Simulation summary

Formula, System, Method, Remark, Result
amorphous SiO2 with 4.1 OH per nm², "reaction (O)2BCl* + H2O → (O)2B(OH)* + HCl (co-reactant's ligand exchange; following O-H* + BCl3 → O-BCl2* + HCl and then O-H* + O-BCl2* → (O)2BCl* + HCl; the grafted B is bonded to two O of the surface), 1.45 nm² cell", r2SCAN+rVV10, one patch of a glass that a learned potential made; charges from the smooth valence density, atoms-in-molecules (Bader) charge on the reacting boron in the activated complex 2.37 e; atoms-in-molecules (Bader) charge on the reacting chlorine in the activated complex -0.68 e
clean GaN(10-10) surface, "reaction Ga(CH3)3(g) → Ga(CH3)2* + CH3* (dissociative adsorption; Ga(CH3)2 goes to the N atom and CH3 to the B atom) at two bonded surface atoms (bare B and bare N), surface supercell of 1.32 nm²", r2SCAN+rVV10, -, net charge of the reacting B atom from Bader analysis of the transition state 2.13 e; net charge of the reacting N atom from Bader analysis of the transition state -1.90 e; net charge of the reacting Ga atom from Bader analysis of the transition state 1.41 e; net charge of the reacting C atom from Bader analysis of the transition state -0.54 e